ordered Sc0.5In0.5N in P3m1 by LDA => polycrystalline shear modulus in the Voigt-Reuss-Hill approximation 47.55 GPa, E_VRH 128.8 GPa, elastic stiffness constant C11 238.4 GPa, elastic stiffness constant C12 135.5 GPa, elastic stiffness constant C13 116.1 GPa